detailed balance with unit sticking on rev-vdW-DF2 run on CH3CHCH2(ads) on Al-terminated CuAl2(001), θ phase (remark: this method missed its lab check on binding energies) finished: log10 of the rate constant for desorption in s⁻¹ at 200 °C = 6.3, log10 of the rate constant for desorption in s⁻¹ at 300 °C = 8.3, log10 of the rate constant for desorption in s⁻¹ at 400 °C = 9.6